Simulation summary

LC-ωPBE-D3(BJ)/SMD//B3LYP-D4 run on HCl-induced splitting of GaCl2(H2O)-AsH2 (GaAs model cluster) at its Ga–As bond under aqueous conditions, with 3 extra waters treated explicitly, 1 mol L⁻¹ preassembled etchant, metal first coordinates the incoming group (remark: this method missed its lab check; the change with temperature is unreliable; the metal has fewer neighbors than in many solids, so may react far more easily than its film; the metal may hold too few waters; ωB97M-V's barriers on metals are below measured ones) finished: log10 of the Eyring rate per bond in s⁻¹ (80 °C, 1 mol/L of preassociated etchant) = 4.5
ωB97M-V/C-PCM//B3LYP-D4 run on Zr-N scission by HF at an oxidized Zr nitride surface (aqueous, cluster model ZrF3-NHZr(OH)3), 3 extra explicit H2O, [etchant] = 1 M, incoming ligand coordinates to the metal first (remark: this method missed its lab check; the change with temperature is unreliable; the metal has fewer neighbors than in many solids, so may react far more easily than its film; the metal may hold too few waters; ωB97M-V's barriers on metals are below measured ones; forms with a further bridge, which can be much lower, were left out) finished: log10 of the Eyring rate per bond in s⁻¹ (80 °C, 1 mol/L of etchant) = 2.6
LC-ωPBE-D3(BJ)/SMD//B3LYP-D4 run on the aqueous oxidation of the Si-Si bond of Si(OH)3-SiH3 (a cluster model of silicon) by HO2⁻, 6 further explicit waters, etchant at 1 mol/L, multistep oxidation (remark: this method missed its lab check; the change with temperature is unreliable) finished: log10 of the Eyring rate per bond in s⁻¹ (80 °C, 1 mol/L of etchant) = 2.9
LC-ωPBE-D3(BJ)/SMD//B3LYP-D4 run on aqueous cleavage of the Si-O bond of Si(CH2NH2)(OH)2-OSiH3 (a cluster model of a low-k film or a silane's monolayer) by HF, explicit solvation by 3 further H2O, 1 mol dm⁻³ etchant, by an associative mechanism (remark: this method missed its lab check; the change with temperature is unreliable) finished: log10 of the Eyring rate per bond in s⁻¹ (80 °C, 1 mol/L of etchant) = 4.7
r2SCAN-D4/SMD//B3LYP-D4 run on hydrolysis of the In–P bond in the InP cluster model In(OH)2(H2O)-PH2 by H2O in aqueous solution, no further explicit waters, etchant at 1 mol/L, hydrolysis (remark: this method missed its lab check; the change with temperature is unreliable; a lower path may exist; the metal has fewer neighbors than in many solids, so may react far more easily than its film; the metal may hold too few waters; ωB97M-V's barriers on metals are below measured ones) finished: log10 of the Eyring rate per bond in s⁻¹ (80 °C, in pure water) = -4.4, log10 of the Eyring rate per bond in s⁻¹ (160 °C, in pure water) = -2.0
ωB97M-V/C-PCM//B3LYP-D4 run on H3PO4-aided aqueous reaction of water with the SiO2 model cluster Si(OH)3-OSiH3 that breaks the Si–O bond, explicit solvation by 3 further H2O, 1 mol dm⁻³ etchant, by an associative mechanism (remark: this method missed its lab check; the change with temperature is unreliable) finished: log10 of the Eyring rate per bond in s⁻¹ (80 °C, 1 mol/L of etchant) = -1.9, log10 of the Eyring rate per bond in s⁻¹ (160 °C, 1 mol/L of etchant) = -1.3
LC-ωPBE-D3(BJ)/SMD//B3LYP-D4 run on aqueous cleavage of the Si-C bond of Si(OH)3-CH2OH (a cluster model of a low-k film, as made or after a plasma) by HF2⁻, explicit solvation by 3 further H2O, 1 mol dm⁻³ etchant, by an associative mechanism (remark: this method missed its lab check; the change with temperature is unreliable; B3LYP-D4 and ωB97M-V disagree, so the saddle may be misplaced) finished: log10 of the Eyring rate per bond in s⁻¹ (80 °C, 1 mol/L of etchant) = -10.1
r2SCAN-D4/SMD//B3LYP-D4 run on aqueous-phase oxidation of Ga(OH)2(H2O)-PH2 (a model cluster for GaP) with Br2 at the Ga-P bond, stepwise oxidation mechanism, 3 additional explicit waters, etchant concentration 1 mol/L (remark: this method missed its lab check; the change with temperature is unreliable; rough, as its top isn't a saddle; the metal has fewer neighbors than in many solids, so may react far more easily than its film; the metal may hold too few waters; ωB97M-V's barriers on metals are below measured ones) finished: log10 of the Eyring rate per bond in s⁻¹ (80 °C, 1 mol/L of etchant) = 11.0
LC-ωPBE-D3(BJ)/SMD//B3LYP-D4 run on H3PO4-induced splitting of Si(OSiH3)3-OH (SiO2 model cluster) at its Si–O bond under aqueous conditions, explicit solvation by 3 further H2O, 1 mol dm⁻³ etchant, by an associative mechanism (remark: this method missed its lab check; the change with temperature is unreliable) finished: log10 of the Eyring rate per bond in s⁻¹ (80 °C, 1 mol/L of etchant) = 1.3, log10 of the Eyring rate per bond in s⁻¹ (160 °C, 1 mol/L of etchant) = 1.2
ωB97M-V/C-PCM//B3LYP-D4 run on hydrolysis of the Ga–P bond in the GaP cluster model Ga(OH)2(H2O)-PH2 by H2O in aqueous solution, extra explicit H2O: 6, medium: pure water, reaction: hydrolysis (remark: this method missed its lab check; the change with temperature is unreliable; the metal has fewer neighbors than in many solids, so may react far more easily than its film; the metal may hold too few waters; ωB97M-V's barriers on metals are below measured ones) finished: log10 of the Eyring rate per bond in s⁻¹ (80 °C, in pure water) = 2.5, log10 of the Eyring rate per bond in s⁻¹ (160 °C, in pure water) = 3.8
r2SCAN-D4/SMD//B3LYP-D4 run on Si-O bond-breaking step in PSG wet etching by aqueous H3PO4 (cluster model Si(OH)3-OPO(OH)2), explicit solvation by 3 further H2O, 1 mol dm⁻³ etchant, by an associative mechanism (remark: this method missed its lab check; the change with temperature is unreliable) finished: log10 of the Eyring rate per bond in s⁻¹ (80 °C, 1 mol/L of etchant) = 7.9, log10 of the Eyring rate per bond in s⁻¹ (160 °C, 1 mol/L of etchant) = 7.6
r2SCAN-D4/SMD//B3LYP-D4 run on Si-Si bond oxidation by H2O2 in water (silicon cluster model Si(SiH3)2(OH)-SiH3), 1 further explicit water, etchant at 1 mol/L, multistep oxidation (remark: this method missed its lab check; the change with temperature is unreliable) finished: log10 of the Eyring rate per bond in s⁻¹ (80 °C, 1 mol/L of etchant) = -3.7
PBE0-D3(BJ)/SMD//B3LYP-D4 run on Ge–Si bond cleavage in GeH(GeH3)2-SiH3 (a cluster model of SiGe) by F⁻ in aqueous solution, adduct-free direct pathway, 1 M etchant, 3 added explicit waters (remark: this method missed its lab check; the change with temperature is unreliable; ωB97M-V's barriers for Ge and SiGe are far above those from measured etch rates) finished: log10 of the Eyring rate per bond in s⁻¹ (80 °C, 1 mol/L of etchant) = -15.4
LC-ωPBE-D3(BJ)/SMD//B3LYP-D4 run on aqueous cleavage of the Si-O bond of Si(OH)2-O in the ring Si(OH)2O(SiH2O) (a cluster model of strained SiO2) by HF with H3O⁺, explicit solvation by 3 extra waters, 1 molar etchant in preassociated form, associative channel (remark: this method missed its lab check; the change with temperature is unreliable) finished: log10 of the Eyring rate per bond in s⁻¹ (80 °C, 1 mol/L of preassociated etchant) = 5.6
LC-ωPBE-D3(BJ)/SMD//B3LYP-D4 run on Si–N bond cleavage by F⁻ in the silicon nitride cluster model Si(OH)3-NHSi(OH)3 in aqueous solution, explicit solvation by 3 further H2O, 1 mol dm⁻³ etchant, by an associative mechanism (remark: this method missed its lab check; the change with temperature is unreliable; ωB97M-V's Si-N barriers are far below those from measured etch rates) finished: log10 of the Eyring rate per bond in s⁻¹ (80 °C, 1 mol/L of etchant) = 2.5
LC-ωPBE-D3(BJ)/SMD//B3LYP-D4 run on the aqueous cleavage of the Si-O bond of Si(CH3)3-OSi(OH)3 (a cluster model of a silylated oxide or low-k film) by HF with H3PO4, 3 further explicit waters, etchant at 1 mol/L, its parts already together, direct path with no adduct (remark: this method missed its lab check; the change with temperature is unreliable) finished: log10 of the Eyring rate per bond in s⁻¹ (80 °C, 1 mol/L of preassociated etchant) = -2.5, log10 of the Eyring rate per bond in s⁻¹ (160 °C, 1 mol/L of preassociated etchant) = -1.6
PBE0-D3(BJ)/SMD//B3LYP-D4 run on aqueous-phase attack of the HF2⁻ ion that cleaves the Si–N bond of Si(NHSiH3)(NH2)2-NH2 (a cluster representing silicon nitride), explicit solvation by 3 further H2O, 1 mol dm⁻³ etchant, by an associative mechanism (remark: this method missed its lab check; the change with temperature is unreliable; ωB97M-V's Si-N barriers are far below those from measured etch rates) finished: log10 of the Eyring rate per bond in s⁻¹ (80 °C, 1 mol/L of etchant) = 6.2
DLPNO-CCSD(T)/CBS//B3LYP-D4 plus ωB97M-V/SMD solvation run on aqueous-phase Si–Cl bond cleavage by H2O in a SiH(SiH3)2–Cl cluster representing silicon after halogen etching, 3 additional explicit water molecules, pure water, associative mechanism (remark: this method missed its lab check; the change with temperature is unreliable; rough, as its top isn't a saddle) finished: log10 of the Eyring rate per bond in s⁻¹ (80 °C, in pure water) = 6.1, log10 of the Eyring rate per bond in s⁻¹ (160 °C, in pure water) = 5.9
PBE0-D3(BJ)/SMD//B3LYP-D4 run on Ge-Ge bond cleavage by F⁻ in the germanium cluster model GeH2(OH)-GeH3 in water, explicit solvation by 3 further H2O, 1 mol dm⁻³ etchant, by an associative mechanism (remark: this method missed its lab check; the change with temperature is unreliable; ωB97M-V's barriers for Ge and SiGe are far above those from measured etch rates) finished: log10 of the Eyring rate per bond in s⁻¹ (80 °C, 1 mol/L of etchant) = -7.6
r2SCAN-D4/SMD//B3LYP-D4 run on Ge-H oxidation of GeF3-H by H2O2(aq), stepwise oxidation mechanism, 3 additional explicit waters, etchant concentration 1 mol/L (remark: this method missed its lab check; the change with temperature is unreliable; ωB97M-V's barriers for Ge and SiGe are far above those from measured etch rates) finished: log10 of the Eyring rate per bond in s⁻¹ (80 °C, 1 mol/L of etchant) = 2.8
PBE0-D3(BJ)/SMD//B3LYP-D4 run on the aqueous cleavage of the Si-C bond of Si(OSiH3)3-CH3 (a cluster model of a low-k organosilicate) by acid hydrolysis with H3O⁺, 3 further explicit waters, etchant at 1 mol/L, direct path with no adduct (remark: this method missed its lab check; the change with temperature is unreliable; probably too high, as the hydronium must stay beside the bond) finished: log10 of the Eyring rate per bond in s⁻¹ (80 °C, 1 mol/L of etchant) = -18.4, log10 of the Eyring rate per bond in s⁻¹ (160 °C, 1 mol/L of etchant) = -14.4
ωB97M-V/C-PCM//B3LYP-D4 run on aqueous cleavage of the Si-O bond of Si-OH at a corner of the cage Si4O6, whose other corners bear H (a cluster model of SiO2) by H3PO4, explicit solvation by 3 further H2O, 1 mol dm⁻³ etchant, by an associative mechanism (remark: this method missed its lab check; the change with temperature is unreliable) finished: log10 of the Eyring rate per bond in s⁻¹ (80 °C, 1 mol/L of etchant) = 3.9, log10 of the Eyring rate per bond in s⁻¹ (160 °C, 1 mol/L of etchant) = 3.6
PBE0-D3(BJ)/SMD//B3LYP-D4 run on the aqueous cleavage of the Hf-O bond of Hf(OH)3-OHf(OH)3 (a cluster model of HfO2) by NH3, 3 further explicit waters, etchant at 1 mol/L, a path on which the metal first binds the new group (remark: this method missed its lab check; the change with temperature is unreliable; the metal has fewer neighbors than in many solids, so may react far more easily than its film; the metal may hold too few waters; ωB97M-V's barriers on metals are below measured ones; forms with a further bridge, which can be much lower, were left out) finished: log10 of the Eyring rate per bond in s⁻¹ (80 °C, 1 mol/L of etchant) = 3.8
ωB97M-V/C-PCM//B3LYP-D4 run on reaction SiF3-OH + H2O (Si–O cleavage, aq), 3 additional explicit water molecules, pure water, associative mechanism (remark: this method missed its lab check; the change with temperature is unreliable) finished: log10 of the Eyring rate per bond in s⁻¹ (80 °C, in pure water) = 8.4, log10 of the Eyring rate per bond in s⁻¹ (160 °C, in pure water) = 7.7